SiH(CH$_{3}$)$_{3}$(a) → Si(CH$_{3}$)$_{3}$(a) + H(a) on Ru(0001) precovered with 1.3 hexafluoroacetylacetonato ligands/nm², 1.59 nm² cell, hfac: hexafluoroacetylacetonate / rev-vdW-DF2 (remark: this method missed its lab check on clean surfaces' barriers; an adsorbed state may be short-lived; it may split as it lands; no saddle was found on the path) / peak energy of the proposed reaction pathway with respect to the adsorbed reactant 0.02 eV
reaction Sc(MeCp)3* → Sc(MeCp)2* + (MeCp)* on Al/Sc-terminated Al3Sc(111) precovered with 6.9 H per nm², 2.03 nm² cell / optB88-vdW//rev-vdW-DF2 (remark: the same calculation in rev-vdW-DF2 missed its lab check on clean surfaces' barriers; the surface itself rearranges; the barrier may be too high, as the path starts above the reactants' lowest state; the search may have missed a lower arrangement of the layer; no saddle was found on the path) / peak energy of the proposed reaction pathway with respect to the adsorbed reactant 0.44 eV
reaction Al(CH3CH(CH2)CH3)2* → Al(CH3CH(CH2)CH3)* + CH3CH(CH2)CH3* on Al-terminated D023-ZrAl3(110) / r2SCAN+rVV10//rev-vdW-DF2 (remark: the same calculation in rev-vdW-DF2 missed its lab check; no saddle, as the path falls straight to the products; the top lies below the separated reactants or products) / peak energy of the proposed reaction pathway with respect to the adsorbed reactant -0.05 eV
dissociation of adsorbed SiBr$_{2}$ to adsorbed SiBr and Br on Sc/Si-terminated ScSi(010) (unit cell with c < a < b) / optB88-vdW//rev-vdW-DF2 (remark: the same calculation in rev-vdW-DF2 missed its lab check; no saddle was found on the path) / peak energy of the proposed reaction pathway with respect to the adsorbed reactant 0.00 eV / E$_{max}$(proposed path) − E(gas-phase reactant) -3.47 eV